DFT results

monoclinic Rh-Pt-Sn compound Rh₃PtSn₄ [Pm] by DFT (r2SCAN) → second-order elastic constant C46 -1.8 GPa